DFT results

- RbAuTeSe2 (space group C2/c): HSE06 hybrid DFT calculated energy gap 1.19 eV
- KBiTi2O6 (space group R3): r2SCAN meta-GGA onset of the high-absorption region (α ≥ 10/μm) 3.461 eV, reflectivity at 589 nm 19.96 %, RI at 589 nm 2.615, Im(ñ) at 589 nm 0.000, RI at 193 nm 2.080, Im(ñ) at 193 nm 1.632
- FePd2PtNi4 (space group Pmmm): DFT (PBEsol) (remark: doubtful: it relaxed to a cell whose proportions differ from the given one's by over 8%) density of states within about 0.4 eV of the Fermi energy 1.206 states/eV per atom, spin polarization near the Fermi level -41.89 %, max. atomic spin moment m_s 3.004 μB
- Au5NiBi (space group P4/mmm): DFT-LDA B_0 137 GPa